Calculated properties

Task: estimate the PBEsol result for AuSn (I4/mmm, tetragonal).
Answer: DOS within ~0.4 eV of E_F 0.455 states/eV per atom

Task: estimate the LDA result for Hf4SiGe3 (Pm).
Answer: DOS within ~0.4 eV of E_F 0.286 states/eV per atom